First-principles data

Hf2ZrPbO8 (I-4, tetragonal) by PBEsol (remark: doubtful: the cell and its end members may not have kept one structure) => ΔE_mix vs. I-42m Zr3PbO8 and I-42m Hf3PbO8 -0.571 meV per atom